Simulation summary

aqueous [Ti(C5H7O2)(OH)(H2O)3]²⁺, octahedral, singlet, ligand bound by 2 carbonyl O; ligand, in any protonation state: acetylacetonate
functional: B3LYP-D4/C-PCM with 12 explicit outer waters
mean bond length from Ti to the ligand's carbonyl O: 1.957 Å
mean Ti–OH bond distance: 1.746 Å
average Ti–OH₂ bond length: 2.070 Å
hydrogen-bond number NHB (donor: solute, acceptor: outer waters): 7
nHB accepted from outer-shell waters: 2